{"formula": "La2GeTe", "sg": "Pmmn", "xc": "r2SCAN+rVV10", "La 5d contribution to N(EF) in states per eV per La atom": 0.072, "La 4f contribution to N(EF) in states per eV per La atom": 0.018, "Ge 4s contribution to N(EF) in states per eV per Ge atom": 0.00, "Ge 4p contribution to N(EF) in states per eV per Ge atom": 0.16, "Te 5s contribution to N(EF) in states per eV per Te atom": 0.00, "Te 5p contribution to N(EF) in states per eV per Te atom": 0.029}
{"formula": "SrAg2Ga2", "sg": "I4/mmm", "xc": "DFT (r2SCAN)", "Sr 4d contribution to N(EF) in states per eV per Sr atom": 0.53, "Ag 4d contribution to N(EF) in states per eV per Ag atom": 0.074, "Ga 4s contribution to N(EF) in states per eV per Ga atom": 0.055, "Ga 4p contribution to N(EF) in states per eV per Ga atom": 0.59}